Simulation summary

[r2SCAN] Y4HfZr2O12 in P-1: average distance between Hf and its 6 nearest neighbours = 2.088 Å
[r2SCAN] HfTiW2O8 in Cm: average distance between Hf and its 6 nearest neighbours = 2.089 Å, average distance between Ti and its 6 nearest neighbours = 2.047 Å